First-principles data

FeS (iron monosulfide) [P4/nmm]; SevenNet-l3i5 (machine-learned potential) (remark: doubtful: it includes the strain energy of another functional's geometry); formation energy -0.55 eV/atom [lab value: FeS (troilite, P-62c): formation enthalpy -100 kJ/mol (298.15 K)]
AlGa2N3 [P3m1], P3m1 order with 17% unlike pairs; DFT (PBEsol); formation energy -0.90 eV/atom
AgIn [P4/mmm], +1.2% biaxial strain in the (001) plane; DFT-LDA; lowest optical phonon at the zone centre (negative if imaginary) 80.36 cm⁻¹
Nb2TaN3 [P3m1]; r2SCAN+rVV10; density of states within about 0.4 eV of the Fermi level 0.267 states/eV per atom
PtIrSi2 [P21/m], +2% biaxial strain in the (010) plane; DFT (PBE); density of states within about 0.2 eV of the Fermi level 0.193 states/eV per atom; energy relative to the unstrained cell 12.76 meV/atom; mean in-plane stress, positive in tension 6.538 GPa
MoWO6 [Pmm2]; DFT (PBEsol); theoretical band gap 0.20 eV
Gd2Fe5B2C2 [C2/m]; PBE+U; lattice constant a 9.648 Å; lattice constant b 4.944 Å; lattice constant c 6.981 Å; β of the conventional cell 127.7 °
CuCl2 (copper dichloride) [Fm-3m]; PBE+D3(BJ); formation energy -0.12 eV/atom [lab value: CuCl2 (C2/m): formation enthalpy -52.3 kcal/mol, or -0.756 eV/atom (298 K)]